According to RPBE + harmonic transition-state theory on rescaled r2SCAN geometries and vibrations, F interstitial migration in Ag (Fm-3m) (under 1 bar each of HF and H2, as if the solution stayed dilute and no compound formed) (remark: not checked against measurements) has a log10 permeability in atoms/(m·s) at 100 °C of -9.3, a log10 permeability in atoms/(m·s) at 400 °C of 2.9 and a log10 permeability in atoms/(m·s) at 800 °C of 8.6. According to r2SCAN+rVV10 + harmonic transition-state theory on rescaled r2SCAN geometries and vibrations, H interstitial migration in NiAl (Pm-3m) (no tunneling, under 1 bar of H2, as if the solution stayed dilute and no compound formed) (remark: not checked against measurements) has a log10 permeability in atoms/(m·s) at 100 °C of 1.9, a log10 permeability in atoms/(m·s) at 400 °C of 9.8 and a log10 permeability in atoms/(m·s) at 800 °C of 13.4. At the r2SCAN + harmonic transition-state theory level, Cl interstitial migration in OsAl (Pm-3m) (under 1 bar each of HCl and H2, as if the solution stayed dilute and no compound formed) (remark: not checked against measurements; the small cell strains the saddle, raising its energy; the barrier differs much at the rougher settings that chose the path) shows a log10 permeability in atoms/(m·s) at 100 °C of -91.0, a log10 permeability in atoms/(m·s) at 400 °C of -42.8 and a log10 permeability in atoms/(m·s) at 800 °C of -20.3. According to r2SCAN + harmonic transition-state theory, F interstitial migration in Ti2N (P42/mnm) (in the fastest direction, along [001], under 1 bar each of HF and H2, as if the solution stayed dilute and no compound formed) (remark: not checked against measurements) has a log10 permeability in atoms/(m·s) at 100 °C of 16.5, a log10 permeability in atoms/(m·s) at 400 °C of 16.8 and a log10 permeability in atoms/(m·s) at 800 °C of 17.1. At the PBEsol + harmonic transition-state theory on rescaled r2SCAN geometries and vibrations level, O migration by the interstitial mechanism in RuSi (Pm-3m) (under 1 bar each of H2O and H2, as if the solution stayed dilute and no compound formed) (remark: not checked against measurements; reaching this path from the most stable site may cost more) shows a log10 permeability in atoms/(m·s) at 100 °C of -40.6, a log10 permeability in atoms/(m·s) at 400 °C of -13.4 and a log10 permeability in atoms/(m·s) at 800 °C of -0.6. At the r2SCAN + harmonic transition-state theory level, O interstitial migration in Au (Fm-3m) (under 1 bar each of H2O and H2, as if the solution stayed dilute and no compound formed) (remark: this method missed its lab check on diffusivities) shows a log10 permeability in atoms/(m·s) at 100 °C of -33.6, a log10 permeability in atoms/(m·s) at 400 °C of -9.4 and a log10 permeability in atoms/(m·s) at 800 °C of 2.1. According to r2SCAN+rVV10 + harmonic transition-state theory on rescaled r2SCAN geometries and vibrations, F interstitial migration in Ni3Si (Pm-3m) (under 1 bar of F2, as if the solution stayed dilute and no compound formed) (remark: not checked against measurements) has a log10 permeability in atoms/(m·s) at 100 °C of -19.3, a log10 permeability in atoms/(m·s) at 400 °C of -2.4 and a log10 permeability in atoms/(m·s) at 800 °C of 5.5. According to r2SCAN+rVV10 + harmonic transition-state theory on rescaled r2SCAN geometries and vibrations, C interstitial migration in Ir (Fm-3m) (under 1 bar each of CH4 and H2, as if the solution stayed dilute and no compound formed) (remark: the same calculation in r2SCAN missed its lab check on diffusivities) has a log10 permeability in atoms/(m·s) at 100 °C of -42.7, a log10 permeability in atoms/(m·s) at 400 °C of -11.3 and a log10 permeability in atoms/(m·s) at 800 °C of 3.6.